Calculated properties

Q: What does HSE06 ΔSCF on r2SCAN+rVV10 geometries give for a Ga atom (in C2H6GaO; bonded to O and C, and to 2 O of the surface) of the adsorbed product of the step O-GaEt2* + H2O → O-GaEt(OH)* + C2H6 (earlier: GaEt3 binds at O-H and loses Et as C2H6) on hydroxylated β-Ga2O3(010), with 5.8 terminal OH and 5.8 bridging OH per nm² (coverage 0.73 per nm²) (remark: not checked against measurements; the product may have lower forms)?
A: The ΔEB Ga 2p3/2 relative to GaEt3 in the gas phase, Ga with 3 C neighbours is 0.19 eV.